- cubic molybdenum silicide Mo3Si [No. 223], V impurity, rich limits set by the pure elements or spontaneous vacancies, ignoring other compounds: RPBE on r²SCAN geometries (remark: the same calculation in r2SCAN missed its lab check) Mo-rich equilibrium activation enthalpy of diffusion via V_Mo, with its most stable site as the zero of energy 4.82 eV, equilibrium Ea for Mo-vacancy-assisted diffusion from the ground-state site, Si-rich 4.42 eV
- MoN [Pnma], dissolved Bi, rich limits set by the pure elements or spontaneous vacancies, ignoring other compounds: r2SCAN (remark: this method missed its lab check; the perfect host can distort, which makes this less sure; this route is in doubt) Mo-rich equilibrium activation enthalpy of diffusion via V_Mo, with its most stable site as the zero of energy 2.64 eV, equilibrium Ea for Mo-vacancy-assisted diffusion from the ground-state site, N-rich 1.61 eV
- Mo3Al [Pm-3n], dissolved Cu, rich limits set by the pure elements or spontaneous vacancies, ignoring other compounds: optB86b-vdW on r²SCAN geometries (remark: the same calculation in r2SCAN missed its lab check; this route is in doubt) Mo-rich equilibrium activation enthalpy of diffusion via V_Mo, with its most stable site as the zero of energy 6.82 eV, equilibrium Ea for Mo-vacancy-assisted diffusion from the ground-state site, Al-rich 5.31 eV
- MoP [P-6m2], dissolved Ge, rich limits set by the pure elements or spontaneous vacancies, ignoring other compounds: RPBE on r²SCAN geometries (remark: the same calculation in r2SCAN missed its lab check; this route is in doubt) Mo-rich equilibrium activation enthalpy of diffusion via V_Mo, with its most stable site as the zero of energy 9.30 eV, equilibrium Ea for Mo-vacancy-assisted diffusion from the ground-state site, P-rich 5.53 eV